- quartz (SiO2) (P3_221, #154): BKS (force field) ΔE relative to P6422 -11.43 meV atom⁻¹